DFT results

Mn$_{2}$TaN$_{3}$ (Cmc2$_{1}$, No. 36) by r²SCAN => net magnetization 0.00 μB/atom
Zr$_{2}$Re$_{7}$N$_{14}$ (Amm2, No. 38) by r²SCAN => net magnetization 0.00 μB/atom
VPO$_{2}$F$_{6}$ (P1, No. 1) by r2SCAN+rVV10 => net magnetization 0.00 μB/atom
Rb2Y3BO4N2 (P63/mmc) by r²SCAN => net magnetization 0.00 μB/atom